Relaxed structures from a DFT study of Se on Si's site at the 30° Shockley partial in Si (Fd-3m)

They can include metastable forms and reference structures, such as a clean host or a free molecule. Learned potentials proposed many of the starting structures, and made any amorphous part.

The defect in the dipole's cell (SeSi575), relaxed in r2SCAN:
576
Lattice="20.5541 -18.8822 0.9265 19.5229 18.8822 -0.7957 0 0 15.3992" pbc="T T T"
Si 11.982 6.654 -0.263
Si 11.991 9.035 -0.308
Si 27.565 9.821 -0.272
Si 25.379 6.67 -0.17
Si 25.36 9.019 -0.184
Si 14.232 9.812 -0.198
Si 14.26 12.18 -0.18
Si 16.549 3.533 -0.075
Si 23.224 3.531 -0.056
Si 16.498 5.89 -0.143
Si 23.169 5.883 -0.117
Si 18.723 6.668 -0.115
Si 18.706 9.025 -0.135
Si 20.93 9.807 -0.132
Si 20.94 12.163 -0.107
Si 23.159 12.949 -0.134
Si 16.503 12.953 -0.116
Si 23.195 15.306 -0.07
Si 21.016 2.741 -0.032
Si 16.565 15.312 -0.047
Si 18.806 16.107 -0.022
Si 12.378 -0.412 0.144
Si 18.912 -0.397 0.095
Si 25.694 -0.362 0.12
Si 14.549 0.389 0.076
Si 21.115 0.388 0.084
Si 23.552 -3.519 0.24
Si 19.049 -2.749 0.192
Si 27.945 0.424 0.161
Si 12.422 -2.78 0.267
Si 25.78 -2.715 0.292
Si 28.097 -6.634 0.423
Si 10.288 -6.037 0.43
Si 10.284 -3.729 0.433
Si 30.33 -5.796 0.531
Si 30.336 -3.388 0.488
Si 8.048 -6.729 0.55
Si 5.879 -2.774 0.667
Si 32.634 -2.713 0.801
Si 5.952 -0.392 0.845
Se 31.011 0.65 0.836
Si 3.788 0.411 0.935
Si 33.085 -0.382 1.129
Si 39.556 -0.406 1.065
Si 37.365 0.399 1.109
Si 4.065 2.766 1.158
Si 6.333 3.533 1.242
Si 6.377 5.898 1.321
Si 33.174 3.609 1.377
Si 33.14 5.951 1.449
Si 30.957 2.935 1.499
Si 8.625 6.653 1.524
Si 28.691 6.715 1.597
Si 28.685 9.053 1.628
Si 10.874 9.848 1.589
Si 9.185 -0.626 1.715
Si 10.948 2.695 1.684
Si 13.134 5.882 1.688
Si 26.497 5.892 1.745
Si 15.356 9.032 1.741
Si 13.172 3.518 1.769
Si 26.543 3.539 1.806
Si 19.84 5.881 1.819
Si 15.365 6.67 1.765
Si 22.057 6.664 1.808
Si 22.036 9.017 1.79
Si 17.589 9.81 1.787
Si 24.252 9.799 1.751
Si 24.254 12.148 1.773
Si 17.607 12.169 1.812
Si 19.837 12.953 1.827
Si 17.678 2.744 1.873
Si 24.343 2.747 1.872
Si 19.894 3.527 1.881
Si 19.889 15.31 1.896
Si 22.115 16.107 1.879
Si 15.595 -0.4 2.05
Si 22.261 -0.399 2.003
Si 11.244 0.368 2.04
Si 17.8 0.391 2.017
Si 24.46 0.395 1.98
Si 17.97 -16.113 2.076
Si 20.196 -15.315 2.067
Si 20.244 -12.956 2.143
Si 20.179 -3.534 2.125
Si 15.725 -2.755 2.134
Si 22.396 -2.751 2.138
Si 15.83 -12.157 2.184
Si 22.475 -12.168 2.165
Si 15.823 -9.808 2.219
Si 22.496 -9.804 2.199
Si 18.039 -9.025 2.188
Si 18.016 -6.672 2.181
Si 24.733 -6.645 2.238
Si 13.57 -5.908 2.24
Si 20.233 -5.888 2.177
Si 13.527 -3.554 2.193
Si 11.385 -9.069 2.338
Si 24.732 -9.016 2.252
Si 26.97 -5.834 2.322
Si 26.959 -3.448 2.254
Si 9.17 -2.886 2.325
Si 29.146 -0.229 2.341
Si 29.2 -9.845 2.412
Si 11.375 -6.731 2.365
Si 29.216 -2.616 2.396
Si 31.446 -6.649 2.483
Si 6.943 -5.96 2.495
Si 6.962 -3.62 2.542
Si 33.697 -5.9 2.659
Si 33.746 -3.535 2.735
Si 7.255 0.366 2.694
Si 36.011 -2.773 2.81
Si 2.72 -0.406 2.854
Si 0.53 0.4 2.904
Si 36.241 -0.412 3.014
Si 34.064 0.413 3.126
Si 7.477 2.707 3.15
Si 34.192 2.777 3.291
Si 32.021 6.69 3.399
Si 9.747 3.435 3.54
Si 29.798 3.58 3.491
Si 9.751 5.828 3.483
Si 29.801 5.926 3.481
Si 11.99 9.035 3.542
Si 11.986 6.653 3.585
Si 27.58 9.805 3.579
Si 14.316 2.737 3.736
Si 27.621 2.745 3.745
Si 16.492 5.885 3.707
Si 23.177 5.882 3.732
Si 18.719 6.666 3.735
Si 25.388 6.673 3.678
Si 18.705 9.023 3.714
Si 25.366 9.022 3.664
Si 14.229 9.819 3.653
Si 20.929 9.807 3.717
Si 14.249 12.189 3.675
Si 20.945 12.165 3.74
Si 16.493 12.957 3.738
Si 23.168 12.95 3.713
Si 21.022 2.741 3.817
Si 16.542 3.527 3.777
Si 23.229 3.529 3.794
Si 16.546 15.317 3.812
Si 23.217 15.308 3.775
Si 18.787 16.107 3.832
Si 18.95 -0.397 3.936
Si 21.152 0.389 3.925
Si 21.276 -16.114 3.986
Si 16.883 -15.315 4.024
Si 23.518 -15.319 4.016
Si 19.054 -2.752 4.039
Si 12.225 -0.43 4.049
Si 25.474 -0.403 3.957
Si 14.437 0.386 3.956
Si 27.638 0.392 4.005
Si 16.913 -12.96 4.097
Si 23.575 -12.96 4.093
Si 19.134 -12.172 4.076
Si 19.143 -9.816 4.11
Si 21.368 -9.033 4.12
Si 21.349 -6.677 4.11
Si 16.899 -5.897 4.107
Si 23.575 -5.896 4.145
Si 16.846 -3.543 4.058
Si 23.525 -3.542 4.085
Si 12.415 -2.776 4.124
Si 25.743 -2.742 4.136
Si 25.817 -12.184 4.163
Si 12.502 -9.855 4.229
Si 25.843 -9.816 4.19
Si 14.707 -9.042 4.155
Si 14.689 -6.689 4.152
Si 28.082 -9.035 4.309
Si 28.091 -6.654 4.271
Si 10.245 -5.919 4.287
Si 10.226 -3.557 4.297
Si 30.354 -3.471 4.348
Si 8.047 -6.73 4.403
Si 30.331 -5.851 4.384
Si 5.92 -2.793 4.509
Si 6.133 -0.43 4.632
Si 30.665 0.479 4.61
Si 32.625 -2.737 4.658
Si 3.926 0.392 4.738
Si 32.816 -0.384 4.948
Si 39.476 -0.406 4.938
Si 37.275 0.394 4.993
Si 4.083 2.757 4.997
Si 6.346 3.522 5.075
Si 33.077 3.567 5.232
Si 6.384 5.891 5.162
Si 30.887 2.729 5.338
Si 33.113 5.913 5.305
Si 8.629 6.649 5.369
Si 10.875 9.839 5.445
Si 10.923 2.682 5.549
Si 13.125 5.872 5.541
Si 28.711 6.664 5.461
Si 28.696 9.015 5.478
Si 13.158 3.503 5.623
Si 26.496 5.897 5.6
Si 15.359 6.663 5.615
Si 15.353 9.027 5.588
Si 22.036 9.016 5.638
Si 17.588 9.806 5.634
Si 24.252 9.796 5.599
Si 24.251 12.144 5.626
Si 17.681 2.744 5.72
Si 24.336 2.743 5.73
Si 19.896 3.527 5.729
Si 26.533 3.55 5.665
Si 19.842 5.881 5.666
Si 22.058 6.664 5.654
Si 17.61 12.166 5.656
Si 19.84 12.952 5.672
Si 19.895 15.31 5.736
Si 22.123 16.108 5.717
Si 17.822 0.392 5.84
Si 17.946 -16.119 5.937
Si 20.176 -15.321 5.923
Si 15.627 -0.402 5.855
Si 22.228 -0.403 5.888
Si 28.905 -0.391 5.871
Si 24.417 0.391 5.882
Si 20.23 -12.963 5.996
Si 15.804 -12.178 6.035
Si 22.46 -12.176 6.018
Si 22.481 -9.818 6.049
Si 18.029 -9.035 6.04
Si 18.008 -6.68 6.035
Si 20.226 -5.895 6.029
Si 13.532 -3.561 6.041
Si 20.172 -3.54 5.977
Si 15.729 -2.757 5.975
Si 22.388 -2.756 5.991
Si 11.093 0.349 5.99
Si 15.812 -9.824 6.071
Si 24.714 -9.039 6.103
Si 24.705 -6.679 6.086
Si 13.573 -5.915 6.081
Si 26.9 -3.53 6.096
Si 11.386 -9.082 6.159
Si 11.378 -6.742 6.163
Si 26.936 -5.892 6.168
Si 29.128 -2.722 6.189
Si 29.199 -9.85 6.261
Si 31.445 -6.663 6.342
Si 6.937 -5.962 6.348
Si 9.146 -2.875 6.302
Si 6.946 -3.625 6.42
Si 33.688 -5.895 6.522
Si 33.73 -3.526 6.6
Si 2.771 -0.404 6.644
Si 7.099 0.396 6.643
Si 35.989 -2.764 6.669
Si 0.575 0.399 6.702
Si 36.096 -0.395 6.89
Si 9.146 -0.623 6.958
Si 33.863 0.418 6.973
Si 7.45 2.726 7.019
Si 34.137 2.771 7.138
Si 29.845 3.503 7.348
Si 9.745 5.833 7.337
Si 32.019 6.701 7.253
Si 9.733 3.444 7.396
Si 29.827 5.87 7.361
Si 11.983 6.65 7.439
Si 11.992 9.029 7.395
Si 27.574 9.801 7.411
Si 25.382 6.671 7.53
Si 25.362 9.017 7.514
Si 14.232 9.812 7.501
Si 14.258 12.179 7.519
Si 14.33 2.737 7.583
Si 27.646 2.76 7.585
Si 16.549 3.532 7.625
Si 23.222 3.53 7.646
Si 16.498 5.889 7.555
Si 23.171 5.882 7.582
Si 18.724 6.667 7.584
Si 18.706 9.023 7.563
Si 20.93 9.806 7.566
Si 20.94 12.162 7.589
Si 23.16 12.948 7.563
Si 16.5 12.954 7.58
Si 16.56 15.314 7.647
Si 23.197 15.304 7.626
Si 21.014 2.74 7.669
Si 18.801 16.107 7.673
Si 21.286 -16.116 7.826
Si 12.381 -0.412 7.845
Si 18.905 -0.4 7.8
Si 25.592 -0.402 7.791
Si 14.552 0.389 7.778
Si 21.105 0.386 7.791
Si 27.787 0.415 7.756
Si 16.844 -15.325 7.877
Si 23.527 -15.323 7.855
Si 16.898 -12.968 7.947
Si 23.578 -12.964 7.936
Si 19.122 -12.179 7.927
Si 16.839 -3.54 7.91
Si 23.523 -3.54 7.936
Si 19.046 -2.753 7.891
Si 25.821 -12.193 8.008
Si 19.139 -9.821 7.961
Si 25.842 -9.825 8.038
Si 14.702 -9.042 8.006
Si 21.364 -9.036 7.971
Si 14.68 -6.69 8.004
Si 21.349 -6.678 7.961
Si 16.89 -5.895 7.958
Si 23.574 -5.897 7.995
Si 12.423 -2.781 7.966
Si 25.747 -2.752 7.984
Si 12.489 -9.832 8.081
Si 28.082 -6.662 8.122
Si 10.289 -6.041 8.126
Si 10.285 -3.732 8.131
Si 28.08 -9.042 8.16
Si 8.053 -6.744 8.24
Si 30.319 -5.842 8.229
Si 30.318 -3.455 8.182
Si 5.88 -2.772 8.362
Si 32.592 -2.718 8.525
Si 5.958 -0.391 8.536
Si 3.796 0.412 8.621
Si 39.532 -0.405 8.741
Si 37.331 0.397 8.776
Si 4.067 2.766 8.854
Si 6.334 3.532 8.94
Si 32.794 -0.373 8.953
Si 6.377 5.897 9.021
Si 33.103 3.601 9.109
Si 33.127 5.94 9.16
Si 8.625 6.651 9.225
Si 30.897 2.855 9.332
Si 28.698 6.704 9.283
Si 28.688 9.044 9.315
Si 10.875 9.843 9.293
Si 9.185 -0.626 9.414
Si 10.949 2.695 9.384
Si 13.134 5.882 9.39
Si 26.5 5.896 9.445
Si 15.357 9.031 9.439
Si 24.253 9.799 9.449
Si 13.172 3.518 9.47
Si 26.541 3.545 9.512
Si 19.841 5.881 9.519
Si 15.366 6.669 9.465
Si 22.059 6.664 9.507
Si 22.037 9.017 9.488
Si 17.59 9.808 9.484
Si 24.254 12.147 9.47
Si 17.61 12.167 9.505
Si 19.84 12.952 9.523
Si 17.679 2.744 9.575
Si 24.343 2.744 9.572
Si 19.896 3.526 9.584
Si 19.895 15.309 9.587
Si 22.119 16.107 9.573
Si 22.255 -0.401 9.712
Si 28.81 -0.379 9.732
Si 11.244 0.368 9.739
Si 17.802 0.391 9.724
Si 24.454 0.39 9.692
Si 17.955 -16.119 9.771
Si 20.184 -15.321 9.763
Si 20.235 -12.964 9.84
Si 20.175 -3.536 9.827
Si 15.726 -2.755 9.834
Si 22.391 -2.754 9.841
Si 15.597 -0.4 9.753
Si 15.815 -12.162 9.889
Si 22.466 -12.179 9.863
Si 15.818 -9.812 9.92
Si 22.483 -9.819 9.898
Si 18.034 -9.028 9.889
Si 18.013 -6.675 9.881
Si 24.705 -6.677 9.936
Si 13.57 -5.909 9.938
Si 20.23 -5.891 9.878
Si 13.528 -3.555 9.893
Si 26.897 -3.527 9.95
Si 11.386 -9.071 10.035
Si 24.716 -9.039 9.951
Si 26.936 -5.889 10.02
Si 9.171 -2.887 10.022
Si 29.121 -2.707 10.041
Si 30.882 0.607 9.991
Si 29.199 -9.848 10.114
Si 11.375 -6.732 10.063
Si 31.448 -6.657 10.184
Si 6.944 -5.962 10.184
Si 6.962 -3.622 10.235
Si 33.7 -5.904 10.361
Si 33.746 -3.54 10.427
Si 7.255 0.366 10.392
Si 36.015 -2.775 10.505
Si 2.731 -0.406 10.535
Si 0.547 0.402 10.571
Si 36.288 -0.418 10.706
Si 34.12 0.385 10.786
Si 7.477 2.707 10.85
Si 34.199 2.764 10.979
Si 32.026 6.715 11.105
Si 9.747 3.436 11.24
Si 29.789 3.715 11.219
Si 9.751 5.829 11.185
Si 29.785 6.024 11.222
Si 11.991 9.037 11.247
Si 11.986 6.654 11.288
Si 27.577 9.816 11.263
Si 14.316 2.737 11.436
Si 27.651 2.77 11.438
Si 16.493 5.885 11.407
Si 23.179 5.883 11.431
Si 18.719 6.667 11.434
Si 25.389 6.674 11.378
Si 18.706 9.024 11.413
Si 25.366 9.024 11.364
Si 14.232 9.814 11.353
Si 20.93 9.808 11.416
Si 14.258 12.183 11.371
Si 20.946 12.166 11.439
Si 16.502 12.95 11.433
Si 23.169 12.951 11.412
Si 21.027 2.742 11.519
Si 16.542 3.527 11.477
Si 23.235 3.529 11.496
Si 16.563 15.307 11.497
Si 23.217 15.309 11.473
Si 18.802 16.105 11.525
Si 18.959 -0.394 11.643
Si 21.165 0.39 11.638
Si 27.694 0.406 11.629
Si 21.282 -16.113 11.676
Si 16.883 -15.313 11.722
Si 23.522 -15.318 11.711
Si 19.058 -2.748 11.742
Si 12.223 -0.429 11.749
Si 25.522 -0.393 11.661
Si 14.435 0.387 11.657
Si 16.917 -12.957 11.795
Si 23.577 -12.958 11.791
Si 19.137 -12.17 11.775
Si 19.145 -9.813 11.81
Si 21.369 -9.03 11.82
Si 21.351 -6.673 11.811
Si 16.903 -5.891 11.808
Si 23.577 -5.893 11.846
Si 16.85 -3.538 11.76
Si 23.527 -3.537 11.789
Si 12.415 -2.775 11.822
Si 25.746 -2.74 11.839
Si 25.819 -12.182 11.863
Si 12.508 -9.835 11.932
Si 25.844 -9.814 11.89
Si 14.713 -9.029 11.855
Si 14.693 -6.68 11.852
Si 28.084 -9.032 12.011
Si 28.092 -6.651 11.972
Si 10.244 -5.916 11.984
Si 10.225 -3.556 11.995
Si 30.343 -3.44 12.024
Si 8.043 -6.722 12.094
Si 30.331 -5.83 12.072
Si 5.921 -2.795 12.205
Si 32.636 -2.732 12.349
Si 6.13 -0.431 12.33
Si 3.922 0.393 12.435
Si 30.927 0.611 12.456
Si 39.543 -0.41 12.615
Si 37.372 0.401 12.648
Si 32.997 -0.4 12.691
Si 4.084 2.758 12.695
Si 6.347 3.523 12.775
Si 33.139 3.617 12.926
Si 6.386 5.894 12.863
Si 30.935 2.881 13.05
Si 33.144 5.954 13.004
Si 8.631 6.654 13.071
Si 10.874 9.858 13.145
Si 10.921 2.681 13.249
Si 13.125 5.871 13.242
Si 28.681 6.75 13.167
Si 28.681 9.078 13.184
Si 13.157 3.503 13.324
Si 26.497 5.899 13.301
Si 15.36 6.662 13.315
Si 15.355 9.026 13.289
Si 22.036 9.017 13.337
Si 17.589 9.806 13.335
Si 24.252 9.798 13.299
Si 24.249 12.146 13.326
Si 17.682 2.746 13.42
Si 24.351 2.748 13.432
Si 19.898 3.529 13.429
Si 26.55 3.546 13.368
Si 19.842 5.883 13.366
Si 22.059 6.665 13.353
Si 17.613 12.165 13.357
Si 19.843 12.952 13.372
Si 19.898 15.31 13.436
Si 22.126 16.109 13.418
Si 28.978 -0.315 13.504
Si 17.822 0.394 13.54
Si 17.976 -16.113 13.622
Si 20.197 -15.312 13.617
Si 15.628 -0.4 13.555
Si 22.273 -0.394 13.596
Si 24.48 0.398 13.599
Si 20.243 -12.954 13.692
Si 22.471 -12.166 13.716
Si 15.83 -12.15 13.734
Si 22.491 -9.806 13.749
Si 18.042 -9.021 13.74
Si 18.018 -6.668 13.736
Si 20.236 -5.885 13.731
Si 13.533 -3.555 13.741
Si 20.183 -3.53 13.681
Si 15.73 -2.753 13.675
Si 22.401 -2.747 13.698
Si 11.088 0.348 13.69
Si 15.826 -9.802 13.77
Si 24.725 -9.023 13.803
Si 24.721 -6.659 13.786
Si 13.576 -5.907 13.781
Si 26.927 -3.491 13.798
Si 11.387 -9.065 13.86
Si 11.379 -6.729 13.864
Si 26.954 -5.861 13.868
Si 29.16 -2.657 13.873
Si 29.202 -9.842 13.963
Si 31.446 -6.635 14.04
Si 6.937 -5.962 14.047
Si 9.144 -2.875 14.002
Si 6.944 -3.624 14.119
Si 33.701 -5.897 14.216
Si 33.755 -3.53 14.28
Si 7.09 0.394 14.346
Si 36.024 -2.773 14.355
Si 2.779 -0.403 14.35
Si 0.586 0.401 14.41
Si 36.292 -0.417 14.555
Si 34.131 0.412 14.607
Si 9.14 -0.623 14.659
Si 7.447 2.725 14.719
Si 34.207 2.777 14.81
Si 32.032 6.728 14.947
Si 29.823 3.64 15.007
Si 9.744 5.833 15.037
Si 29.813 5.976 15.048
Si 9.731 3.444 15.096
Si 14.329 2.737 15.282
Si 27.674 2.757 15.287
Si 21.293 -16.112 15.526
Si 16.894 -15.308 15.567
Si 23.533 -15.319 15.555
Si 16.922 -12.952 15.642
Si 23.584 -12.958 15.637
Si 19.142 -12.165 15.626
Si 16.841 -3.535 15.61
Si 25.826 -12.183 15.708
Si 19.152 -9.808 15.66
Si 25.851 -9.811 15.738
Si 14.71 -9.027 15.705
Si 21.377 -9.022 15.671
Si 14.684 -6.679 15.704
Si 21.364 -6.664 15.662
Si 16.894 -5.889 15.658
Si 23.592 -5.877 15.697
Si 12.497 -9.811 15.781
Si 28.088 -9.022 15.861
